Calculated properties

1. CrAgAl2 (P4/mmm): r²SCAN largest local moment 2.78 Bohr magnetons, volume magnetization μ_0M 0.23 T, magnitude of the spin polarization at the Fermi level 15 %, ferromagnetic stabilization energy relative to the lowest competing magnetic order -32 meV per magnetic atom
2. MnNi4 (I4/m): r²SCAN largest local moment 3.56 Bohr magnetons, volume magnetization μ_0M 1.36 T, magnitude of the spin polarization at the Fermi level 58 %, ferromagnetic stabilization energy relative to the lowest competing magnetic order 57 meV per magnetic atom [experimental value: Ni0.8Mn0.2 (alloy): ordered moment 0.98 μB (for Mn, 96 K, in 20 kOe field, neutron diffuse scattering), saturation moment per atom 0.43 μB (96 K, at elevated temperature, not extrapolated to 0 K, magnetization)]
3. ReBr2Cl2 (Cmmm): r2SCAN+rVV10 largest local moment 0.89 Bohr magnetons, volume magnetization μ_0M 0.00 T
4. Ru2VO5 (P1): r2SCAN+U largest local moment 1.39 Bohr magnetons, volume magnetization μ_0M 0.00 T
5. ZnCoF6 (Fm-3m): r²SCAN largest local moment 3.36 Bohr magnetons, volume magnetization μ_0M 0.00 T, ferromagnetic stabilization energy relative to the lowest competing magnetic order -32.5 meV per magnetic atom
6. SrMo2O4 (P4/mmm): r²SCAN largest local moment 0.74 Bohr magnetons, volume magnetization μ_0M 0.00 T, magnitude of the spin polarization at the Fermi level 0.00 %, ferromagnetic stabilization energy relative to the lowest competing magnetic order -51 meV per magnetic atom
7. cubic Ti3Sb: r²SCAN largest local moment 0.59 Bohr magnetons, volume magnetization μ_0M 0.42 T, magnitude of the spin polarization at the Fermi level 3 %, ferromagnetic stabilization energy relative to the lowest competing magnetic order 13.1 meV per magnetic atom
8. Fe4Al5 (I4/mmm): r²SCAN largest local moment 2.33 Bohr magnetons, volume magnetization μ_0M 0.84 T, magnitude of the spin polarization at the Fermi level 49 %, ferromagnetic stabilization energy relative to the lowest competing magnetic order 11 meV per magnetic atom
9. LaFeSiH (Pnma): r²SCAN largest local moment 2.22 Bohr magnetons, volume magnetization μ_0M 0.00 T, ferromagnetic stabilization energy relative to the lowest competing magnetic order -117 meV per magnetic atom
10. La4CuO7 (C2/m): HSE06 largest local moment 0.64 Bohr magnetons, volume magnetization μ_0M 0.00 T
11. Sc4TiMn2Ni (R-3m): r²SCAN largest local moment 3.29 Bohr magnetons, volume magnetization μ_0M 0.28 T, magnitude of the spin polarization at the Fermi level 14 %, ferromagnetic stabilization energy relative to the lowest competing magnetic order 9 meV per magnetic atom
12. La12CoNi6 (Im-3): r²SCAN largest local moment 2.03 Bohr magnetons, volume magnetization μ_0M 0.02 T, magnitude of the spin polarization at the Fermi level 1 %, ferromagnetic stabilization energy relative to the lowest competing magnetic order 4 meV per magnetic atom
13. Co3NiSn2 (P3): r²SCAN (remark: the magnetic order is undecided) largest local moment 1.97 Bohr magnetons, volume magnetization μ_0M 0.69 T, magnitude of the spin polarization at the Fermi level 49 %, ferromagnetic stabilization energy relative to the lowest competing magnetic order 0.0 meV per magnetic atom
14. Mn3AlAs3 (C222_1): r²SCAN largest local moment 4.09 Bohr magnetons, volume magnetization μ_0M 0.08 T
15. Hf2VAu (R-3m): r²SCAN (remark: the magnetic order is undecided) largest local moment 1.90 Bohr magnetons, volume magnetization μ_0M 0.12 T, magnitude of the spin polarization at the Fermi level 8 %
16. Mn2Ti3N5 (Immm): r²SCAN largest local moment 3.37 Bohr magnetons, volume magnetization μ_0M 0.00 T, magnitude of the spin polarization at the Fermi level 0.00 %, ferromagnetic stabilization energy relative to the lowest competing magnetic order -25 meV per magnetic atom